Calculated properties

With HSE06 at r2SCAN's lattice, we obtain for magnesium on the silicon site neighboring a silicon-on-carbon antisite defect in 4H-silicon carbide (4H, q = +4, Cs symmetry) (remark: further local modes may be missing) an average distance between the defect Si atom and 3 neighboring C atoms of 1.842 Å.